{"compound": "LaCoNiB2", "space_group": "I-4m2", "method": "r2SCAN+rVV10", "D(E) averaged from about 0.2 eV below to about 0.2 eV above E_F [states/eV per atom]": 0.396, "orientationally averaged unscreened plasma frequency [eV]": 3.982, "free-carrier plasma energy in the ab plane [eV]": 3.448, "Drude plasma frequency for light polarized along c [eV]": 4.878, "(ρλ)_avg over directions [10⁻¹⁶ Ω m²]": 14.91, "basal-plane ρλ [10⁻¹⁶ Ω m²]": 18.99}
{"compound": "Ti4ZnCoN2", "space_group": "Amm2", "system": "ε_biax = -2.4% in the (010) plane", "method": "DFT-LDA", "D(E) averaged from about 0.2 eV below to about 0.2 eV above E_F [states/eV per atom]": 0.580}
{"compound": "Hf2ZrGa3", "space_group": "Cmmm", "method": "r2SCAN meta-GGA", "D(E) averaged from about 0.2 eV below to about 0.2 eV above E_F [states/eV per atom]": 0.584}
{"compound": "Hf2TaCN2", "space_group": "I4mm", "system": "at the lattice parameters of Hf2ZrCN2", "method": "vdW-DF-cx", "D(E) averaged from about 0.2 eV below to about 0.2 eV above E_F [states/eV per atom]": 0.280}
{"compound": "SbGa3NAs3", "space_group": "Pm", "method": "r2SCAN meta-GGA", "D(E) averaged from about 0.2 eV below to about 0.2 eV above E_F [states/eV per atom]": 0.105}
{"compound": "Zr2S3Te", "space_group": "P3m1", "system": "+0.5% biaxial strain in the (0001) plane", "method": "DFT-LDA", "D(E) averaged from about 0.2 eV below to about 0.2 eV above E_F [states/eV per atom]": 0.249}
{"compound": "Mg3Ga", "space_group": "Pm-3m", "method": "HSE06 hybrid DFT", "D(E) averaged from about 0.2 eV below to about 0.2 eV above E_F [states/eV per atom]": 0.322, "mean Fermi velocity ⟨v_F⟩ [10⁵ m/s]": 12.07}
{"compound": "V2Ir3Mg", "space_group": "P4/mmm", "method": "TM", "D(E) averaged from about 0.2 eV below to about 0.2 eV above E_F [states/eV per atom]": 0.930}
{"compound": "VCr3B2", "space_group": "Fmm2", "system": "ε = +1.6% along [001], all other strain components zero", "method": "WC", "D(E) averaged from about 0.2 eV below to about 0.2 eV above E_F [states/eV per atom]": 0.837}
{"compound": "Hf3BN", "space_group": "R3m", "method": "HSE06 hybrid DFT", "D(E) averaged from about 0.2 eV below to about 0.2 eV above E_F [states/eV per atom]": 0.464}
{"compound": "CdSn3O4", "space_group": "Amm2", "system": "under biaxial strain of +2% in the (001) plane, other dimensions fixed", "method": "r2SCAN+D3(BJ)", "D(E) averaged from about 0.2 eV below to about 0.2 eV above E_F [states/eV per atom]": 0.024, "total energy per atom referenced to zero strain [meV per atom]": 6.715, "mean in-plane stress σ_∥ (positive = tensile) [GPa]": 3.000}
{"compound": "Ta2CuRuNi2Ga2", "space_group": "C222", "method": "HISS", "D(E) averaged from about 0.2 eV below to about 0.2 eV above E_F [states/eV per atom]": 0.239}
{"compound": "Ca2CuZn3", "space_group": "R-3m", "method": "TPSS", "D(E) averaged from about 0.2 eV below to about 0.2 eV above E_F [states/eV per atom]": 0.544}
{"compound": "TiPd4", "space_group": "I4/m", "system": "at the lattice parameters of TiCu4", "method": "LAK", "D(E) averaged from about 0.2 eV below to about 0.2 eV above E_F [states/eV per atom]": 0.793}
{"compound": "LuIr3B2", "space_group": "P6/mmm", "method": "r2SCAN+SOC", "D(E) averaged from about 0.2 eV below to about 0.2 eV above E_F [states/eV per atom]": 0.319}
{"compound": "Au5Ni", "space_group": "P4/mmm", "method": "r2SCAN+rVV10", "D(E) averaged from about 0.2 eV below to about 0.2 eV above E_F [states/eV per atom]": 0.420}